Simulation summary

Formula	Space group	Case	Functional	Remark	Result
Cu transport along the (10-12)/[1-210] symmetric tilt grain boundary in hexagonal close-packed Ru	-	-	RPBE	the same calculation in r2SCAN missed its lab check; may depend on the cell's width	migration barrier of the Cu interstitial or interstitialcy (along [10-1-1]) 1.69 eV
gaseous WF(NH2)	-	name: amidofluorotungsten	ωB97M-V//ωB97X-D3(BJ)	the singlet is spin-contaminated, so the true gap is probably about twice this; a ground state's spin is unsure	electronic energy of the singlet relative to the triplet 0.35 eV
free-electron attachment to vapor-phase InH2(NH3) releasing one hydrogen atom and leaving InH(NH3)⁻ as a loosely bound adduct of its fragments	-	-	ωB97M-V//ωB97X-D3(BJ)	not checked against measurements	thermochemical threshold energy at 0 K 1.62 eV
monoclinic O2Zr	P2_1/c	aluminum at the zirconium position (Al_Zr)	r2SCAN with HSE06 band edges	may be too deep; the host's gap may be too narrow; the carriers probably lie mostly on the host's atoms; this method missed its lab check	transition level above valence band (+1/-1) 1.14 eV; transition level below conduction band (+1/-1) 4.07 eV
hexagonal La2O3	-	lithium interstitial defect (Li_i)	DD-RSH-CAM	a lower state may be missing; a less sure level; may be too shallow; r2SCAN misplaces the host's 4f levels; the carriers may be the host's own; the host's gap may be too wide; this method missed its lab check	transition level above valence band (+1/0) 5.50 eV; transition level below conduction band (+1/0) 0.78 eV
amorphous HfO2 with 6.7 OH/nm²	-	reaction Ru(tmm)(CO)3 → Ru(tmm)(CO)2* + CO (Ru(tmm)(CO)3 = tricarbonyl(trimethylenemethane)ruthenium) at a full inhibitor layer of aniline (bound by aniline + OH* → C6H6N* + H2O; 4.2 per nm²), less one molecule per cell,, surface cell area 1.19 nm²	optB88-vdW//r2SCAN+rVV10	not checked against measurements; from a constrained structure, not a true saddle; one patch of a glass that a learned potential made	transition-state energy (relative to the separated reactants) 1.68 eV; activation barrier (from the adsorbed state) 2.38 eV; shift of the transition-state energy by the inhibitor (inhibited less uninhibited surface, each at its best site) 1.10 eV
(0001) surface of β-Si3N4 with NH2 and NH coverages of 6.0 and 6.0 nm⁻²	-	Cl atom (in ClHSi; bonded to Si; accepting 2 H bonds from N) of the adsorbed product of the step N-H* + N-SiHCl2* → (N)2SiHCl* + HCl (earlier: SiHCl3 binds at N-H and loses Cl as HCl), adsorbate coverage of 0.67 per nm²	PBEsol ΔSCF on r2SCAN+rVV10 geometries	its lab check passed, but had no case like this; the product may have lower forms	core-level Cl 2p3/2 binding energy (from the vacuum level of the adsorbate-free surface, calibrated to one measured line) 203.44 eV
HfO4Zr	Pc	platinum at the hafnium position (Pt_Hf), μ_tot(q = -1) = 1 μB, μ_tot(q = -2) = 0 μB, q = -1 in a metastable atomic configuration	HSE06 hybrid DFT	the host also self-traps holes; such barriers missed their lab check, and real ones can be far lower	Marcus capture barrier (hole capture at charge -2) 0.15 eV
amorphous SiO2 with 4.1 F per nm²	-	reaction SiMe3(NMe2) → SiMe3* + NMe2* (opening one of the surface's Si-O bonds; SiMe3(NMe2) = (dimethylamino)trimethylsilane), 1.45 nm² cell	optB88-vdW//r2SCAN+rVV10	not checked against measurements; one patch of a glass that a learned potential made; the slab has a lower form	reaction energy (from the separated reactants to the adsorbed products, with the surface annealed) -1.39 eV
pseudomorphic Nb on bare TiN(100)	-	3 monolayers	r2SCAN+rVV10	-	work function 4.28 eV; shortest distance from the first layer to substrate N 2.14 Å; Bader charge per atom of the first layer 0.27 e; magnitude of the top layer's Hirshfeld spin moment per atom 0.00 μB; top layer's d-band centre relative to the Fermi level 0.76 eV
Si2N2O (amorphous)	-	reaction Si-O + NH3 → Si-NH2 + H-O of one molecule with one Si-O bond, molecule in place ahead of cleavage of one typical 1.61 Å bond, between the attacked Si center with 3 O and 1 N ligands and a leaving O shared by 2 Si at an angle of 122 degrees	r2SCAN+rVV10	a learned potential made the glass; other bonds change too	Bader charge of the attacked Si 3.22 e; Bader charge of the leaving O -1.65 e; Bader charge of the molecule's N -1.40 e; Bader charge of the transferred H 0.45 e
Si(100)-(2×1) surface with every surface dimer terminated by one Cl per atom	-	etch step (*Si)2SiCl2 + HCl(g) → (*Si)SiCl3 + *SiH (HCl breaking the Si-Si back bond; once the site has reacted with 1 Cl2), 1.18 nm² supercell	transition-state theory on HSE06-D3(BJ)//r2SCAN+rVV10 with a CCSD(T) cluster correction	r2SCAN+rVV10 missed its lab check on barriers; includes the strain of a crowded layer	log10 of the rate of crossing the barrier in s⁻¹ (from the gas at 1 Torr, per free site, 25 °C) -26.7; log10 of the rate of crossing the barrier in s⁻¹ (from the gas at 1 Torr, per free site, 250 °C) -14.2; log10 of the rate of crossing the barrier in s⁻¹ (from the gas at 1 Torr, per free site, 600 °C) -7.4; log10 of the rate constant of crossing the barrier in s⁻¹ (from the adsorbed state, 25 °C) -20.4; log10 of the rate constant of crossing the barrier in s⁻¹ (from the adsorbed state, 250 °C) -7.0
4H-SiC	P63mc	Er on C's site, 4H polytype, quasi-cubic (k) C site, charge +3, Er relaxed off the site, like an interstitial beside a vacancy	r2SCAN + T-matrix	not checked against measurements; the defect's scattering is probably a little low; a weak resonance can come from the cell's size	resonant phonon-scattering frequency 2.9 THz
hafnon (HfO4Si)	-	vacancy–fluorine defect pair (Va_Hf–F_O), lowest formation energy configuration for each q	r2SCAN meta-GGA	not checked against measurements	relaxation volume (charge -3, Fermi level at the valence band top) 9.4 Å³; relaxation volume (charge -3, Fermi level at the conduction band bottom) -2.5 Å³; slope of the formation energy with tensile biaxial strain in the (001) plane (charge -3, Fermi level at the valence band top) -107 meV/%; slope of the formation energy with tensile strain under uniaxial stress along [100] (charge -3, Fermi level at the valence band top, minimum over orientations) -58 meV/%; slope of the formation energy with tensile strain under uniaxial stress along [100] (charge -3, Fermi level at the valence band top, maximum over orientations) -44 meV/%
gaseous SiMe2I	-	name: iododimethylsilicon	ωB97X-D3(BJ)	-	Hirshfeld charge on the Si atom 0.25 e; Hirshfeld charge on each methyl ligand -0.07 e; Hirshfeld charge on the I atom -0.11 e; Hirshfeld spin population on the Si atom 0.69; Hirshfeld spin population on each methyl ligand 0.09; Hirshfeld spin population on the I atom 0.12
the reaction Al(CH3CH(CH2)CH3)(Cp)* → Al(CH3CH(CH2)CH3)* + (Cp)* on Al/Co-terminated CoAl(110)	-	-	optB88-vdW//rev-vdW-DF2	this method puts whole depositions too far uphill; the program warned about an electronic state	reaction energy (each species adsorbed separately) 0.13 eV
formation of the ZrI2⁺/I⁻ ion pair in electron collisions with free ZrI3 molecules	-	-	ωB97M-V//ωB97X-D3(BJ)	not checked against measurements	thermochemical threshold energy at 0 K 7.74 eV
gas-phase ion-pair formation e⁻ + SeMe(CF3) → Se(CF3)⁻ + CH3⁺ + e⁻	-	-	CCSD(T)//ωB97X-D3(BJ)	not checked against measurements	thermochemical threshold energy at 0 K 9.66 eV
anatase-phase TiO2 in which tin replaces 1 of the titanium atoms in 8 formula units	-	(101) film at +2% biaxial strain, space group Cm, the ideal anatase cell's axes	r2SCAN+rVV10	this method missed its lab check; r2SCAN+rVV10 missed a lab check of how strain shifts anatase's soft mode	soft-mode frequency along a 266 cm-1; soft-mode frequency along b 74 cm-1; soft-mode frequency along c 294 cm-1; soft-mode share of the ionic permittivity along a 0.55; soft-mode share of the ionic permittivity along b 0.30; soft-mode share of the ionic permittivity along c 0.20
TiN(111) capped by 1 ML O in the next-layer N positions, with one in three O bearing H	-	reaction OH* + AcOH → OAc* + H2O (AcOH = acetic acid), surface cell area 0.93 nm²	optB88-vdW//r2SCAN+rVV10	r2SCAN+rVV10 missed its lab check on barriers; a lower path may exist; the saddle may be that of another motion	activation barrier (from the adsorbed state) 2.54 eV; transition-state energy (relative to the separated reactants) 1.57 eV
gas-phase dissociative ionization e⁻ + MoO2(acac) → MoO2⁺ + acac + 2 e⁻	-	acac: acetylacetonato	r2SCAN-D4//ωB97X-D3(BJ)	not checked against measurements	thermochemical threshold energy at 0 K 13.81 eV
amorphous InGaZnO4 (cooled at 270 K/ps)	-	O atom (bonded to 1 In, 1 Ga and 1 Zn; 2.68 Å from the defect) at an O vacancy holding one H (charge -1; as H on metal; the missing O was bonded to 2 In, 1 Ga and 1 Zn; nearest metals In at 1.9 Å, Ga at 1.9 Å, Zn at 2.0 Å, In at 2.7 Å and Ga at 3.6 Å)	LAK on r2SCAN geometries	such values missed their lab check; a learned potential made the glass; it may ionize in a larger cell; metals trap two of the electrons, and in HSE06 such forms are almost never as stable as charge +1	quadrupole coupling C_Q of ¹⁷O 3.70 MHz
reaction cyclo[CH(SiH)CHCHCHCH]* → (Cp)* + SiH* on Si-terminated ZrSi2(021) (axes c < a < b)	-	-	r2SCAN+rVV10//rev-vdW-DF2	not checked against measurements	reaction energy (each species adsorbed separately) -0.48 eV
an O vacancy near the interface of orthorhombic Hf0.5Zr0.5O2(100) on amorphous SiO2	-	4.6 Å into the amorphous SiO2 from interface 2, at a site bonded to 2 Si, Fermi level at the VBM of orthorhombic Hf0.5Zr0.5O2, against O2 molecules	HISS	one site in one model; not checked against measurements	formation energy (charge +1) 4.38 eV; formation energy (charge 0) 5.78 eV
amorphous Al2O3 with 7.2 OH/nm²	-	HfCl4 adsorbed on a full inhibitor layer of acetic acid (bound by AcOH + OH* → C2H3O2* + H2O; 5.4 per nm²), surface cell area 1.11 nm²	transition-state theory on rev-vdW-DF2//r2SCAN+rVV10	not checked against measurements; one patch of a glass that a learned potential made; the reference layer relaxed to a lower form; the slab has a lower form; with estimated vibrations	Arrhenius activation energy of molecular desorption (250 °C) 1.41 eV; log10 of the rate constant of molecular desorption in s⁻¹ (150 °C) 1.9; log10 of the rate constant of molecular desorption in s⁻¹ (250 °C) 5.1; log10 of the rate constant of molecular desorption in s⁻¹ (350 °C) 7.3
OH adsorbed on Ir(111) precovered with 5.8 O per nm²	-	1.03 nm² cell	r2SCAN+rVV10//rev-vdW-DF2	the same calculation in rev-vdW-DF2 missed its lab check on clean surfaces	formation energy (against H2O(g) and H2(g)) 0.10 eV; change in adsorption energy from the clean surface (positive if weaker) 0.00 eV
non-crystalline SiC hydrogenated to 42 at.% H (cell formula Si40C44H60)	-	reaction Si-H + H2O → Si-OH + H2 of one molecule with one Si-H bond, at one 1.49 Å bond picked for a low transition state, with the attacked Si bonded to H at 1.49, C at 1.85, C at 1.93 and C at 1.97 Å, and the leaving H to 1 Si, in the product	r2SCAN+rVV10	the glass is a bond-switching model	distance from the attacked Si to the molecule's O 1.67 Å
WOBr* on W(110)	-	-	r2SCAN+rVV10//rev-vdW-DF2	the same calculation in rev-vdW-DF2 missed its lab check on binding energies	harmonic free energy of adsorption at 10 Pa (200 °C) -5.35 eV; harmonic free energy of adsorption at 10 Pa (300 °C) -5.05 eV; harmonic free energy of adsorption at 10 Pa (400 °C) -4.75 eV
polar orthorhombic (space group No. 29) HfO2 co-substituted with Y (6.25% of cation sites) and Ti (3.12% of cation sites) plus compensating O-site vacancies (1.56% of O sites)	-	stress-free, single Hf29Y2TiO63 special quasirandom structure, lowest-barrier path found without constraints for polarization reversal in 32 formula units	r2SCAN+rVV10	-	volume per cation site (at the transition state) 33.28 Å³; computed band gap (at the transition state) 3.56 eV
amorphous mixed oxide of indium, gallium and zinc in the atomic proportions 10:1:1	-	O atom (bonded to 4 In; 2.88 Å from the defect) at an O vacancy (charge 0; the missing O was bonded to 2 In and 1 Zn; nearest metals In at 1.7 Å, In at 1.9 Å, Zn at 2.1 Å, In at 3.4 Å and In at 3.5 Å)	r2SCAN meta-GGA	such values missed their lab check; a learned potential made the glass; it may ionize in a larger cell	quadrupole coupling C_Q of ¹⁷O -1.00 MHz; field-gradient asymmetry η 0.56
Pca2₁ Hf0.5Zr0.5O2 with 3.12% Cd on cation sites, compensated by vacancies on 1.56% of O sites	-	stress-free, single Zr16Hf15CdO63 special quasirandom structure, collective polarization reversal through the Pbcm intermediate with oxygen crossing the cation planes	r2SCAN meta-GGA	not checked against measurements	switching barrier 160.2 meV per formula unit; energy of the reversed state relative to the start, with the dopants left in place 0.8 meV per formula unit; spontaneous polarization (half the charge switched along c) 66.6 μC/cm²
wurtzite GaN with B on 4.17% of the cation sites	-	(0001) film at -3% biaxial strain, one quasi-random Ga46B2N48 cell	r2SCAN meta-GGA	the same calculation in r2SCAN+rVV10 missed its lab check	optical permittivity perpendicular to c 5.16; optical permittivity along c 5.60